rutile MgF2 (space group P42/mnm), interstitial Zn | DD-RSH-CAM (remark: the guest may have taken a host atom's site) | distance from the Zn atom to its nearest neighbour, F (charge +2) 1.84 Å